{"compound": "Ru4GeSi3", "space_group": "R3", "system": "neutral Ge-on-Ru antisite (next to 1 Ge, 6 Ru and 6 Si), 32-atom cell", "method": "DFT-PBEsol", "average outward breathing displacement of the defect's nearest neighbours [Å]": 0.025, "largest atomic shift in the host crystal [Å]": 0.234}
{"compound": "SnTi₂ZrTe₈", "space_group": "P2/m", "system": "neutral tellurium antisite on the titanium site (Te_Ti), 24-atom simulation cell", "method": "PBE+D3(BJ)", "average outward breathing displacement of the defect's nearest neighbours [Å]": 0.204, "largest atomic shift in the host crystal [Å]": 0.241}